A film, in (110) orientation, of strontium pyrovanadate (about 12 Å thick (on the ordered crystal's own axes), with Se for the outermost O) was studied in PBEsol, where its ionisation energy equals 6.3 eV.
Within LDA, a sheet of Cu2TeCl6 (R-3) (1 layer) is found to have an ionisation energy of 6.3 eV.
silver aluminum selenide (1 0 1) (P42/m) (4.3 Å film) was studied in r2SCAN, where its ionisation energy equals 5.8 eV.
InZnNO (0 1 0) (Pmc21) (11.6 Å film) was studied in optB88-vdW, where its ionisation energy equals 5.6 eV.
An atomically thin sheet of GeTiSe3 (R-3) (2 layers) was studied in rVV10, where its ionisation energy equals 5.5 eV.
PtNa2S2 (0 1 0) (Immm) (9.9 Å film) was studied in r2SCAN, where its ionisation energy equals 4.9 eV.
Within HISS+SOC, PbZnF6 (10-10) (R-3) (7.6 Å film) is found to have an ionisation energy of 10.7 eV.
Within LDA, an atomically thin sheet of InSe2 (C2/m) (3 layers) is found to have an ionisation energy of 5.6 eV.
Within HSE06+D3(BJ), a sheet of HfVSnS6 (Cm) (1 layer) is found to have an ionisation energy of 6.9 eV.
The (110) surface of La2YCu3O6 (C2/m) (3.6 Å film) was studied in LDA, where its ionisation energy equals 4.4 eV.
Within LDA, a film, in (010) orientation, of InCaBr3 (about 14 Å thick, with Li for the outermost In) is found to have an ionisation energy of 6.2 eV.
Within r²SCAN+D3(BJ), Hg2MgSe3 (1 0 0) (Imm2) (10.8 Å film) is found to have an ionisation energy of 5.8 eV.